crystal & symmetry & case & theory & remark & result \\
\hline
4H-silicon carbide & - & vacancy–scandium defect pair ($\mathrm{V_{Si}}$–$\mathrm{Sc_{Si}}$), both defects at cubic (k) sites of the Si sublattice, net magnetic moment 2 μB at q = -1 and 3 μB at q = -2, not the lowest-energy form but a metastable one at q = -2 & DFT-r2SCAN & the same atoms are lower as another defect; the spin is unsure; a lower electronic state was found; the pair isn't bound at some charges; such energies were too low in their lab check & Franck-Condon photoionization energy for electron release from charge -2 1.49 eV; vertical optical emission energy, defect to valence band, charge -2 before capture 1.12 eV \\
CuAu-type In$_{0.5}$Ga$_{0.5}$As & - & antimony on the gallium site ($\mathrm{Sb_{Ga}}$), total magnetic moment 0 μB for q = +2 and 1 μB for q = +1 & DD-r²SCAN & such values missed their lab check & Franck-Condon photoionization energy for electron release from charge +1 0.39 eV; vertical optical emission energy, defect to valence band, charge +1 before capture 0.26 eV; E$_{opt}$ (vertical), hole photoionization to the valence band from charge +2 0.64 eV \\
wurtzite GaN & P63mc & Li on Ga's site next to interstitial F, net spin 0 μB at charge -1 and 1 μB at charge -2 & DFT-HSE06 & a lower electronic state was found; such energies were too low in their lab check & Franck-Condon photoionization energy for electron release from charge -2 3.18 eV \\
ordered Hf$_{0.5}$Zr$_{0.5}$O$_{2}$ & Pc & interstitial nitrogen ($\mathrm{N_{i}}$), total magnetic moment 0 μB for q = -1 and 1 μB for q = -2 & DFT-r2SCAN & one charge is never the lowest (negative U); such energies were too low in their lab check & Franck-Condon photoionization energy for electron release from charge -2 3.82 eV \\
zinc-blende InP & F-43m & interstitial P, net spin 1 μB at charge 0 and 0 μB at charge -1 & DFT-HSE06 & such energies were too low in their lab check & Franck-Condon photoionization energy for electron release from charge -1 0.39 eV; vertical optical emission energy, defect to valence band, charge -1 before capture 0.96 eV \\
w-aluminum nitride & - & carbon on the aluminum site ($\mathrm{C_{Al}}$), total magnetic moment 0 μB for q = +1 and 1 μB for q = 0 & DFT-r2SCAN & such energies were too low in their lab check & Franck-Condon photoionization energy for electron release from charge 0 2.97 eV; vertical optical emission energy, defect to valence band, charge 0 before capture 1.94 eV \\
β-gallium oxide & - & tantalum on the gallium site ($\mathrm{Ta_{Ga}}$), 6-coordinate Ga site, mean Ga–O bond length 2.00 Å, spin-only moments 0 μB (charge +2) and 1 μB (charge +1) & HISS & such values missed their lab check & Franck-Condon photoionization energy for electron release from charge +1 2.15 eV \\
CaF2 & Fm-3m & La on Ca's site, net spin 0 μB at charge +1 and 1 μB at charge 0 & HISS & such values missed their lab check & Franck-Condon photoionization energy for electron release from charge 0 2.72 eV; vertical optical emission energy, defect to valence band, charge 0 before capture 7.88 eV \\
monoclinic zirconia & - & gallium on the zirconium site ($\mathrm{Ga_{Zr}}$), total magnetic moment 1 μB for q = 0 and 0 μB for q = -1 & DD-r²SCAN & the same atoms are lower as another defect; the host also self-traps holes; such values missed their lab check & E$_{opt}$ (vertical), hole photoionization to the valence band from charge 0 2.73 eV \\
cubic boron arsenide & - & vanadium on the boron site, total magnetic moment 2 μB for q = 0 and 3 μB for q = -1, metastable configuration at q = -1 & DFT-r2SCAN & one charge would lose its carrier to a band; such energies were too low in their lab check & Franck-Condon photoionization energy for electron release from charge -1 0.15 eV; vertical optical emission energy, defect to valence band, charge -1 before capture 1.23 eV \\
sinoite (disilicon dinitride oxide) & - & germanium on the silicon site ($\mathrm{Ge_{Si}}$), total magnetic moment 0 μB for q = 0 and 1 μB for q = -1 & DFT-r2SCAN & one charge is never the lowest (negative U); such energies were too low in their lab check & Franck-Condon photoionization energy for electron release from charge -1 2.63 eV; vertical optical emission energy, defect to valence band, charge -1 before capture 3.00 eV \\
hexagonal lanthanum oxide & P$\bar{3}$m1 & vanadium on the lanthanum site, total magnetic moment 3 μB for q = -1 and 4 μB for q = -2, metastable configuration at q = -1 & HISS & it has rearranged away from the named sites; such values missed their lab check & Franck-Condon photoionization energy for electron release from charge -2 1.75 eV \\
m-hafnium oxide & - & hydrogen–tantalum defect pair ($\mathrm{H_{i}}$–$\mathrm{Ta_{Hf}}$), total magnetic moment 1 μB for q = -1 and 2 μB for q = -2, metastable configuration at q = -1 & DFT-r2SCAN & the pair isn't bound at some charges; such energies were too low in their lab check & Franck-Condon photoionization energy for electron release from charge -2 0.90 eV \\
cubic boron nitride & - & silicon on the boron site ($\mathrm{Si_{B}}$), total magnetic moment 1 μB for q = 0 and 0 μB for q = -1 & DD-r²SCAN & one charge is never the lowest (negative U); such values missed their lab check & Franck-Condon photoionization energy for electron release from charge -1 3.82 eV; vertical optical emission energy, defect to valence band, charge -1 before capture 2.86 eV \\
C & Fd-3m & As on C's site next to a vacancy of C, net spin 2 μB at charge +1 and 1 μB at charge 0 & DFT-r2SCAN & such energies were too low in their lab check & Franck-Condon photoionization energy for electron release from charge 0 4.18 eV; vertical optical emission energy, defect to valence band, charge 0 before capture 0.18 eV \\
periclase (magnesium oxide) & - & hafnium on the magnesium site ($\mathrm{Hf_{Mg}}$), total magnetic moment 0 μB for q = +2 and 1 μB for q = +1 & DFT-r2SCAN & such energies were too low in their lab check & Franck-Condon photoionization energy for electron release from charge +1 2.18 eV; vertical optical emission energy, defect to valence band, charge +1 before capture 3.52 eV \\
β-Si3N4 & P63/m & Ti on Si's site next to interstitial H, net spin 1 μB at charge -2 and 0 μB at charge -3, in a metastable form at charge -2 & DFT-r2SCAN & the pair isn't bound at some charges; such energies were too low in their lab check & Franck-Condon photoionization energy for electron release from charge -3 1.72 eV; vertical optical emission energy, defect to valence band, charge -3 before capture 3.27 eV \\
rutile titanium dioxide & P4$_{2}$/mnm & chromium on the titanium site ($\mathrm{Cr_{Ti}}$), total magnetic moment 2 μB for q = 0 and 3 μB for q = -1 & DFT-r2SCAN & depends on the cell's size; the host also self-traps holes; such energies were too low in their lab check & E$_{opt}$ (vertical), hole photoionization to the valence band from charge 0 1.54 eV \\
cubic indium oxide & - & cobalt on the indium site ($\mathrm{Co_{In}}$), at the In site with 6 O neighbors (average distance 2.18 Å), spin moment 3 μB in the +1 charge state and 4 μB in the 0 charge state, with the +1 charge state in a metastable structure & DFT-HSE06 & the host also self-traps holes; such energies were too low in their lab check & E$_{opt}$ (vertical), hole photoionization to the valence band from charge +1 1.65 eV \\
alpha-alumina & - & silicon on the aluminum site ($\mathrm{Si_{Al}}$), total magnetic moment 1 μB for q = 0 and 0 μB for q = -1, metastable configuration at q = -1 & HISS & one charge is never the lowest (negative U); such values missed their lab check & Franck-Condon photoionization energy for electron release from charge -1 3.79 eV; vertical optical emission energy, defect to valence band, charge -1 before capture 5.66 eV \\
zinc-blende cadmium telluride & F$\bar{4}$3m & antimony on the cadmium site ($\mathrm{Sb_{Cd}}$), total magnetic moment 0 μB for q = +1 and 1 μB for q = 0 & DFT-HSE06 & such energies were too low in their lab check & Franck-Condon photoionization energy for electron release from charge 0 0.89 eV; vertical optical emission energy, defect to valence band, charge 0 before capture 0.62 eV \\
wurtzite BeO & P63mc & B on Be's site, net spin 0 μB at charge +1 and 1 μB at charge 0 & DFT-HSE06 & one charge is never the lowest (negative U); such energies were too low in their lab check & Franck-Condon photoionization energy for electron release from charge 0 5.31 eV; vertical optical emission energy, defect to valence band, charge 0 before capture 4.25 eV \\